| formula | system | theory | remark | result |
|---|---|---|---|---|
| substitutional N at the O site in low-density amorphous InGaZnO4 (ρ = 4.75 g/cm³) | at an O site with original bond lengths of 1.95, 2.00 and 2.05 Å (Zn–O) and 2.06 Å (In–O) | DFT-HSE06 | a learned potential made the glass; not checked against measurements, and a related check on crystals missed; one site in one model | charge-state transition level (-/+) referenced to the VBM 1.85 eV |
| reconstruction of the F-bearing fluorinated (-111) facet of m-HfO2, with 3.1 O removed per nm² and 2 F put in place of each | removal of one surface atom as HfF4(g), 1.31 nm² slab cell | r2SCAN+rVV10 | not checked against measurements; a rebuilt layer, which a real surface needn't reach; an upper bound | lowest-energy removal cost among the sites examined, any ligands taken off the surface 2.53 eV |
| dehydrated amorphous SiO2 surface exposing strained silicon atoms and bearing 1.4 free OH groups per square nanometer | C atom (bonded to 3 H and C; one of 4 alike) of intact adsorbed Hf(NEtMe)4, 0.69 nm⁻² coverage | r2SCAN+rVV10 | one small patch, and a learned potential made the glass; the surface is metastable, as it has a lower form; at best metastable, as a reacted form is lower | carbon–hydrogen bond length 1.09 Å; d(C–C) 1.53 Å; z − z(top heavy atom of the adsorbate-free surface) 1.4 Å |
| reaction Ru(cyclo[CCHCHCHCH])(Cp)* → Ru(Cp)* + cyclo[CCHCHCHCH]* on Ru(0001) | - | harmonic transition-state theory on rev-vdW-DF2 | this method missed its lab check on barriers | 200 °C forward rate constant, log10(k/s⁻¹) 4.9; 300 °C forward rate constant, log10(k/s⁻¹) 6.3; 400 °C forward rate constant, log10(k/s⁻¹) 7.4; log10 of the site-normalized backward rate constant in s⁻¹ at unit coverages, 300 °C 9.4 |
| AlN | Ru_Al center | DFT-HSE06 | less sure for a partly filled d or f shell; the host's gap may be too narrow | charge-state transition level (+/2+) referenced to the VBM 0.83 eV; charge-state transition level (+/2+) under the CBM 4.77 eV; charge-state transition level (0/+) referenced to the VBM 2.77 eV; charge-state transition level (0/+) under the CBM 2.83 eV; charge-state transition level (-/0) referenced to the VBM 3.45 eV; charge-state transition level (-/0) under the CBM 2.15 eV |
| Si | In_Si-Si_i pair, energetically preferred configuration in each charge state | DD-r2SCAN | - | lowest eigenvalue of the elastic dipole tensor in charge state +1, with the Fermi level at the VBM (positive for lattice expansion) 9.5 eV; intermediate principal value of the elastic dipole tensor (positive = expansive) for charge state +1, Fermi level at the VBM 9.5 eV; most positive principal value of the elastic dipole tensor for charge state +1, Fermi level pinned at the VBM (positive for an expansive defect) 19.4 eV |